Computed values

With DFT-r2SCAN, we obtain for Sc6Ni5Ag (Cmmm) a real relative permittivity (n² − k²) at 633 nm of -0.33 and an Im(ε) at 633 nm of 7.1.

With DFT-r2SCAN, we obtain for BaRh2GaGe (I4mm) a mean imaginary dielectric constant ε₂ due to interband transitions at wavelengths of 800 to 2500 nm of 18.

With DFT-r2SCAN, we obtain for Be3AlH9 (Cc) an effective hole mass along a direction tilted 17° from the normal to the b–c plane of 1.4 m_0, a hole effective mass along [010] of 2.3 m_0 and a m* of holes at 17° from the c-axis of 3.3 m_0.

With DFT-r2SCAN, we obtain for Mg6Ag2Al (Immm) a ⟨q_Bader⟩(Mg) of 1.36 e, a ⟨q_Bader⟩(Ag) of -2.76 e and a ⟨q_Bader⟩(Al) of -2.64 e.

Calculations on SrZnZr2N4 (Cmcm) with DFT-r2SCAN yield a strontium electric field gradient (V_zz) of -3.63 ×10²¹ V/m², an asymmetry parameter η of the Sr EFG tensor of 0.63, an absolute value of the nuclear quadrupole coupling constant of strontium of 26.8 MHz, a Sr NQR frequency ν_NQR (highest line) of 4.32 MHz, a zinc electric field gradient (V_zz) of -2.91 ×10²¹ V/m² and an asymmetry parameter η of the Zn EFG tensor of 0.72.

With r2SCAN+rVV10 shifted to the HSE06 gap, we obtain for CsZnPuCl6 (P312) a static refractive index n(0) of 1.62, an ε_∞ of 2.61, an index of refraction at 589 nm of 1.63, a birefringence Δn at long wavelengths of 0.026, a Δn(589 nm) of 0.029 and an Abbe value of 51.

With r2SCAN+rVV10, we obtain for Ge3AsTe4 (Imm2) a formation energy of 0.03 eV per atom.

Calculations on YTiS3 (Pnma) with DFT-r2SCAN yield an orbital-resolved DOS at E_F for Y 4d (eV⁻¹ per Y atom) of 0.032, an orbital-resolved DOS at E_F for Ti 3d (eV⁻¹ per Ti atom) of 0.56 and an orbital-resolved DOS at E_F for S 3p (eV⁻¹ per S atom) of 0.037.